First-principles data

Formula, Space group, System, Method, Remark, Surface energy σ [J m-2]
orthorhombic intermetallic Co2Pd6Ni, "Fmmm, no. 69", "(010) facet, 11.1 Å thick layer", HSE06, doubtful: it includes the strain energy of another functional's geometry, 1.14
orthorhombic Fr2Se3 (francium selenide), "Cmc2_1, no. 36", "(110) facet, 13.0 Å thick layer", PBEsol, -, 0.14
Ag6InAl, R-3, "(11-20) surface, 3.8 Å film", HSEsol, doubtful: it includes the strain energy of another functional's geometry, 1.04
rhombohedral MgScS2 (magnesium scandium sulfide), "R-3m, no. 166", "(11-20) facet, 9.0 Å thick layer", r2SCAN+rVV10, -, 1.22
monoclinic intermetallic Ag2In3, "C2/m, no. 12", "(100) facet, 13.5 Å thick layer", PBEsol, -, 0.52
tetragonal ScPt2Si2 (scandium platinum silicide), "P4/nmm, no. 129", "(100) facet, 9.7 Å thick layer", PET-OMat-S (machine-learned potential), -, 1.35
orthorhombic Li2TlCl3 (lithium thallium chloride), "Immm, no. 71", "(010) facet, 12.8 Å thick layer", HSE06, -, 0.11
trigonal intermetallic Ti3Co2Cu, "P-3m1, no. 164", "(10-10) facet, 3.6 Å thick layer", EAM (force field), -, 1.99
tetragonal MgLaPdSi2 (magnesium lanthanum palladium silicide), "I-4m2, no. 119", "(100) facet, 6.3 Å thick layer", PET-MAD-S 1.6 (machine-learned potential), -, 1.45
orthorhombic MgCdZnTe3 (magnesium cadmium zinc telluride), "Imm2, no. 44", "(010) facet, 4.5 Å thick layer", LDA, doubtful: it includes the strain energy of another functional's geometry, 0.37
tetragonal ZrFe4Si2 (zirconium iron silicide), "P4_2/mnm, no. 136", "(001) facet, 5.5 Å thick layer", PBEsol, -, 2.91
Cs2SnCl2I2, I4/mmm, "(100) surface, 5.5 Å film", PBEsol, -, 0.11
orthorhombic GeO2, "Pnma, no. 62", "(100) facet, 7.2 Å thick layer", PBEsol+D3, doubtful: it includes the strain energy of another functional's geometry, 1.26
monoclinic Ca2Pd3Sb2 (calcium palladium antimonide), "C2/m, no. 12", "(100) facet, 9.9 Å thick layer", PBEsol, -, 0.81
Pb5STe4, R-3m, "(11-20) surface, 4.5 Å film", PBEsol, -, 0.26
orthorhombic MgCdS2 (magnesium cadmium sulfide), "Pmc2_1, no. 26", "(110) facet, 14.1 Å thick layer", HSE06, -, 0.47